* Ta(NH2)I5* → Ta(HI)(NH)I4* on the N-terminated ε-TaN(10-11) surface: optB88-vdW//rev-vdW-DF2 (remark: this method puts whole depositions too far uphill) ΔEr (each adsorbed species calculated separately) 0.92 eV
* dissociation of adsorbed Co(CH3CH(CH3)NC(CH2)NCH(CH3)CH3) into adsorbed Co and adsorbed CH3CH(CH3)NC(CH2)NCH(CH3)CH3 on Co/Si-terminated CoSi2(110): rev-vdW-DF2 (remark: this method puts whole depositions too far uphill) ΔEr (each adsorbed species calculated separately) -0.47 eV
* low-cristobalite SiO2(101) carrying 4.9 single (Q³) SiOH groups per 100 Å², reaction O-SiH2(NHtBu)* + HCOOH → O-SiH2(O2CH)* + tBuNH2 (co-reactant's ligand exchange; following O-H* + SiH2(NHtBu)2 → O-SiH2(NHtBu)* + tBuNH2; the grafted Si is bonded to one O of the surface), 1.63 nm² cell: HSE06-D3(BJ)//r2SCAN+rVV10 with a CCSD(T) cluster correction (remark: not checked against measurements; the by-product is still bonded) energy of reaction with all products still adsorbed, relative to the isolated reactants -0.35 eV, energy change on desorption of the product molecule (adsorbed → gas) 0.31 eV
* reaction Al(N(CH3)2)(EtCp)* → Al(N(CH3)2)* + (EtCp)* on Al/Ru-terminated RuAl(110): optB88-vdW//rev-vdW-DF2 (remark: this method puts whole depositions too far uphill; an adsorbate's ring lies on the surface, and has nearly left its metal) ΔEr (each adsorbed species calculated separately) -0.15 eV
* fluorinated monoclinic ZrO2(-111), with 18.0 F per nm², ligand transfer F* + NbCl5 → Cl* + NbFCl4, which hands Cl to a top Zr atom (originally bonded to 5 F and 3 O), 1.33 nm² cell: RPBE//r2SCAN+rVV10 (remark: not checked against measurements; other bonds change too; the product has a lower form; the starting site has a lower form; the surface is metastable, as it has a lower form) reaction energy from the separated reactants to the separated products 1.23 eV, energy of the desorbed gaseous product relative to its adsorbed state 0.00 eV
* decomposition of surface-bound RhCl(CO) to surface-bound Rh(CO) and chlorine adatom on Rh(100): rev-vdW-DF2 (remark: this method puts whole depositions too far uphill) ΔEr (each adsorbed species calculated separately) -0.02 eV
* reaction Al(CH3CH(CH2)CH3)(EtCp)* → Al(CH3CH(CH2)CH3)* + (EtCp)* on Al-terminated Ni2Al3(10-11): rev-vdW-DF2 (remark: this method puts whole depositions too far uphill; an adsorbate's ring lies on the surface, and has nearly left its metal) ΔEr (each adsorbed species calculated separately) -0.89 eV
* dissociation of SiHI2* into SiI2* and H* on the Si-terminated Mo3Si(110) surface precovered with 11.8 Si atoms/nm², 1.35 nm² cell: r2SCAN+rVV10//rev-vdW-DF2 (remark: not checked against measurements; the surface itself rearranges; an adsorbed state may be short-lived) ΔEr (each adsorbed species calculated separately) -0.19 eV
* the reaction CH3CC* → CH2CC* + H* on Si/Ti-terminated Ti5Si3(0001): RPBE//rev-vdW-DF2 (remark: not checked against measurements; the program warned about an electronic state) ΔEr (each adsorbed species calculated separately) 0.03 eV
* step AlH3* + CuCl* → AlH3Cl* + Cu* on θ-CuAl2(101) terminated by Al/Cu: r2SCAN+rVV10//rev-vdW-DF2 (remark: this method puts whole depositions too far uphill) ΔEr (each adsorbed species calculated separately) 0.02 eV
* reaction Rh(Me-amd)(CO)* → Rh(Me-amd)* + CO* on Si-terminated MnP-type RhSi(011) (axes b < a < c) precovered with 15.2 Si per nm², 1.58 nm² cell, Me-amd: N,N'-dimethylacetamidinate: r2SCAN+rVV10//rev-vdW-DF2 (remark: this method puts whole depositions too far uphill; the surface itself rearranges; an adsorbed state may be short-lived) ΔEr (each adsorbed species calculated separately) 0.65 eV
* Hf2Si2O5N2 (amorphous), reaction Hf-O + NH3 → Hf-NH2 + H-O of one molecule with one Hf-O bond, mean over 3 typical bonds: rev-vdW-DF2 on r2SCAN+rVV10 geometries (remark: the same calculation in r2SCAN+rVV10 missed its lab check on reaction energies; a learned potential made the glass; the search is unsure in glasses with a metal; at some sites the attacked bond doesn't fully break) product-state energy with the free molecule plus empty glass as the zero of energy (negative = more stable) 1.27 eV
* the reaction O2* → 2 O* on Ru(10-15) precovered with 0.6 cymene per nm², 1.69 nm² cell, cymene: p-cymene: r2SCAN+rVV10//rev-vdW-DF2 (remark: not checked against measurements; an adsorbed state may be short-lived; it may split as it lands; the search may have missed a lower arrangement of the layer) ΔEr (each adsorbed species calculated separately) -3.63 eV
* LaF3(0001), ligand transfer F* + AlCl(CH3)2 → Cl* + AlF(CH3)2, which hands Cl to a top La atom (originally bonded to 9 F; already with 1 Cl in place of as many F), 1.33 nm² cell: rev-vdW-DF2//r2SCAN+rVV10 (remark: not checked against measurements; other bonds change too; the ligand ends on another atom) reaction energy from the most stable bound state found to the separated products 1.64 eV
* reaction Hf(N(CH3)2)2(NH3)(Cp)* → Hf(N(CH3)2)(NH3)(Cp)* + N(CH3)2* on Hf/N-terminated HfN(100): r2SCAN+rVV10//rev-vdW-DF2 (remark: this method puts whole depositions too far uphill) ΔEr (each adsorbed species calculated separately) 0.10 eV
* SiHCl3* → SiHCl2* + Cl* on the Si-terminated NbSi2(10-12) surface with 3.9 N(CH3)2/nm² preadsorbed, 1.53 nm² cell: rev-vdW-DF2 (remark: not checked against measurements; the surface itself rearranges; the layer rearranges into a higher form than its reference, and a lower one may exist) ΔEr (each adsorbed species calculated separately) -0.25 eV